We ran scalar-relativistic r2SCAN on a pair of neutral Br and Ir atoms in vacuum (lowest electronic state found, classical scattering by the repulsive part of the potential, Br striking Ir at rest, by laboratory energy) (remark: not checked against measurements) and found that its nuclear stopping cross section at 142 eV is 282 eV Å², its nuclear stopping cross section at 425 eV is 562 eV Å², its nuclear stopping cross section at 1416 eV is 1070 eV Å² and its nuclear stopping cross section at 4247 eV is 1770 eV Å².
When VB (Cmcm) is measured, the formation enthalpy is -138.49 kJ/mol (298 K). When CrB-type VB is calculated with RPBE//rev-vdW-DF2 (remark: not checked against measurements), the formation energy is -0.84 eV per atom.